DFT results

Formula, Symmetry, Method, Energy relative to the CuPt type structure [meV/atom]
L10 CoPt, P4/mmm, MACE-MPA-0 (machine-learned potential), -53.79
TaAl, P4/mmm, MACE-MPA-0 (machine-learned potential), -133.4